| formula | symmetry | method | remark | ΔHf [eV/atom] |
|---|---|---|---|---|
| SnSiP2 | Cm | r2SCAN+rVV10 | - | 0.0 |
| ordered Cd0.5Hg0.5Se0.25Te0.75 | P3m1, trigonal | r²SCAN | - | -0.4 |
| CaGaInS4 | P4/nbm | r2SCAN+rVV10 | - | -1.2 |
| SrLaF5 | C2/c, monoclinic | HSE06 | - | -4.2 |
| ordered Ba0.5Sr0.5CaLa2O5 | I422, tetragonal | SevenNet-l3i5+D3(BJ) (machine-learned potential) | - | -3.1 |
| Ba3Sr3P3I2Cl | Cm, monoclinic | r²SCAN | - | -1.8 |
| RbMgRhH6 | F-43m | r2SCAN+SOC | - | -0.2 |
| MgB2C2 | Pnnm, orthorhombic | r²SCAN | - | -0.3 |
| FrCsIn2S4 | C2, monoclinic | vdW-DF-cx | doubtful: it includes the strain energy of another functional's geometry | -1.0 |
| ordered Mg2PdGa0.5Al0.5 | P-6m2, hexagonal | r2SCAN-L | doubtful: it includes the strain energy of another functional's geometry | -0.5 |
| YGaCO | P63mc | MS-B86bl | - | -1.3 |
| CsKS | P4/nmm, tetragonal | PET-OMAD-S+D3(BJ) (machine-learned potential) | - | -1.2 |
| ordered CsPbI1.5ClBr0.5 | Amm2, orthorhombic | PET-OMat-S (machine-learned potential) | - | -1.4 |
| ordered LaRuGe0.5Si0.5 | P4mm, tetragonal | HSE06 | - | -0.9 |
| ordered Sn0.5Si1.5GeN4 | Pm, monoclinic | PBEsol | doubtful: two programs disagree under PBEsol | -0.5 |
| W2TiSe4Te2 | P3m1 | HSE06 | doubtful: it includes the strain energy of another functional's geometry | -0.6 |
| MgZn5S2Te4 | P3m1, trigonal | MACE-MPA-0 (machine-learned potential) | - | -0.6 |
| Ca2SbBr | R-3m, rhombohedral | PBEsol | - | -1.4 |
| TaSiC2 | Pmn21, orthorhombic | SG4 | - | 0.1 |
| HfMoGe2 | Imm2, orthorhombic | MS-PBEl | - | -0.1 |
| AlInGaBAs4 | Pm | PET-MAD-S 1.6 (machine-learned potential) | - | -0.2 |
| Y3Zr3Sb2As4 | P-1 | HSE06 | - | -1.4 |
| Ga4BAs3Sb2 | Cm, monoclinic | PET-OMat-S (machine-learned potential) | - | -0.1 |
| ordered Mg0.25Hg0.25Zn0.5Se | I-42m, tetragonal | AM05 | - | -0.6 |
| Tl2HSI | P4mm, tetragonal | HSE06 | - | -0.5 |
| SrThI6 | R-3, rhombohedral | PET-MAD-S 1.6 (machine-learned potential) | - | -1.8 |
| CdBeSSe | P-4m2, tetragonal | r2SCAN+D4 | doubtful: it includes the strain energy of another functional's geometry | -0.9 |
| ScNiCu | Imma, orthorhombic | PET-OMat-S (machine-learned potential) | - | -0.4 |
| RhAgCu4 | F-43m | optB86b-vdW | - | 0.1 |
| Sc4AsS3 | I4/mmm, tetragonal | r²SCAN | - | -2.0 |
| Ca3Cd2 | P-3m1, trigonal | LDA | - | -0.3 |
| A15 Ti3Pd | - | N12 | - | -0.3 |